Simulation summary

| crystal | space group | case | theory | remark | result |
|---|---|---|---|---|---|
| B2 iron rhodium | Pm-3m | substitutional iridium impurity at the rhodium site, 1 of 16 replaced | SevenNet-0 (machine-learned potential) | - | substitution energy 0.1 eV |
| monoclinic MgZn3Si4O12 | C2 | - | PBE+D3(BJ) | doubtful: it includes the strain energy of another functional's geometry | formation energy -2.4 eV/atom |
| trigonal Nb2W2S5Se3 | P3m1 | substitutional arsenic impurity at the sulfur site (site 1 of 5), 1 of 15 replaced | r2SCAN meta-GGA | doubtful: it includes the strain energy of another functional's geometry | substitution energy 2.2 eV |
| orthorhombic intermetallic TaW | Cmmm | (1 0 0) slab, t_film = 8.0 Å | GGA-PBEsol | - | work function 4.1 eV |